Calculated properties

r²SCAN on HSE06 geometries run on wurtzite gallium nitride, (Va_Ga–Mn_Ga) defect complex, charge 0, spin 5/2, about Cs symmetry, nucleus: Ga with 4 N at 1.92 to 1.95 Å, 5.54 Å from the atom with the most spin, mean of 2 alike (remark: may be spin-contaminated; the isotropic part lacks core polarization; in a test radical the isotropic part was over 25% off the all-electron value) finished: Fermi contact term for ⁶⁹Ga = -20.5 MHz, dipolar hyperfine coupling T(⁶⁹Ga) (A∥ = A_iso + 2T) = -0.13 MHz